When ordered MgS0.5Se0.5 (R-3m) is calculated with GGA-PBEsol, the volume is 18.8 Å³ per atom.
We ran HSE on InHCl (I4/mmm) (at a pressure of 4 GPa) (remark: doubtful: two programs disagree under PBEsol) and found that its volume is 20.4 Å³ per atom.
When Hf2SiO (P6_3/mmc) (+1.5% equibiaxial strain in (0001)) is calculated with r2SCAN+SOC, the volume is 14.7 Å³ per atom.
When BaNbNiAs2 (I-4m2) is calculated with GGA-PBEsol, the volume is 21.4 Å³ per atom.
We ran r2SCAN+SOC on SrPtTe (I41md) and found that its volume is 26.9 Å³ per atom.
We ran HISS on Nb5Mo3 (P4/mmm) (+1% equibiaxial strain in (100)) and found that its volume is 17.0 Å³ per atom.
We ran PET-OMAD-S+D3(BJ) (machine-learned potential) on Ag4TiTe4 (I-42m) (-4.5% biaxial strain in the (110) plane) and found that its volume is 25.8 Å³ per atom.
When HfRuTi2N2 (Pm) is calculated with r2SCAN+SOC, the volume is 12.6 Å³ per atom.